crystal; case; method; remark; C 1s binding energy (referenced to the vacuum level of the adsorbate-free surface, calibrated to one measured line) [eV]
F/a-SiO2 at 4.1 F atoms nm⁻²; "C atom (bonded to 3 H and C; one of 4 alike) of intact adsorbed Hf(NEtMe)4, at a coverage of 0.69/nm²"; r2SCAN ΔSCF on r2SCAN+rVV10 geometries; "its lab check passed, but had no case like this; one small patch, and a learned potential made the glass; the surface is metastable, as it has a lower form"; 290.56